DFT results

formula	case	functional	remark	¹¹⁵In C_Q [MHz]
a-InZnO (In:Zn = 2:1)	In atom (bonded to 5 O and 1 H; to 5 O without the defect; 2.08 Å from the defect) at interstitial H (charge -1; as H on metal; nearest metals In at 1.8 Å, In at 2.1 Å, In at 2.4 Å, Zn at 3.0 Å and Zn at 3.1 Å)	LAK on r2SCAN geometries	such values missed their lab check, which had only other elements; a learned potential made the glass; usually not the lowest form at this charge	365